{"formula": "Hf3Ni2Pd", "sg": "P4/mmm", "xc": "GGA-PBEsol", "E_f [eV per atom]": -0.48}
{"formula": "Co2MoPt", "sg": "I4/mmm", "xc": "MACE-MPA-0 (machine-learned potential)", "E_f [eV per atom]": -0.07}
{"formula": "Ag3AlS4", "sg": "I-42m", "xc": "HSE", "remark": "doubtful: it includes the strain energy of another functional's geometry", "E_f [eV per atom]": -0.29}
{"formula": "GaMn2NRu", "sg": "P4/mmm", "xc": "DFT-LDA", "remark": "doubtful: it includes the strain energy of another functional's geometry", "E_f [eV per atom]": -0.33}
{"formula": "As6Ga5In2P", "sg": "R3m", "xc": "PET-OMAD-S (machine-learned potential)", "E_f [eV per atom]": -0.26}
{"formula": "NaH3NBr", "sg": "P21", "xc": "OFR2", "remark": "doubtful: it includes the strain energy of another functional's geometry", "E_f [eV per atom]": -0.80}
{"formula": "Mn7Pd3", "sg": "C2/m", "xc": "PET-OMat-S (machine-learned potential)", "E_f [eV per atom]": 0.00}
{"formula": "Au2LuO4", "sg": "I4_1/a", "xc": "r²SCAN", "E_f [eV per atom]": -1.46}
{"formula": "As2BeCs4", "sg": "R-3m", "xc": "SevenNet-0 (machine-learned potential)", "E_f [eV per atom]": -0.40}
{"formula": "Ca2Lu2O5", "sg": "P4/mmm", "xc": "r²SCAN", "E_f [eV per atom]": -3.21}
{"formula": "GePtSr2", "sg": "R3m", "xc": "r²SCAN", "E_f [eV per atom]": -0.79}
{"formula": "C22H12S4", "sg": "P-1", "xc": "rVV10", "remark": "doubtful: the cell isn't fully relaxed", "E_f [eV per atom]": -0.04}
{"formula": "Ag3F7Zr", "sg": "R3m", "xc": "HSE", "remark": "doubtful: it includes the strain energy of another functional's geometry", "E_f [eV per atom]": -2.40}
{"formula": "CuInNi2Sb", "sg": "P3m1", "xc": "vdW-DF-cx", "E_f [eV per atom]": 0.00}
{"formula": "Al3N7Y4", "sg": "R3m", "xc": "GGA-PBEsol", "E_f [eV per atom]": -1.40}
{"formula": "CuW3", "sg": "Immm", "xc": "r²SCAN", "E_f [eV per atom]": 0.37}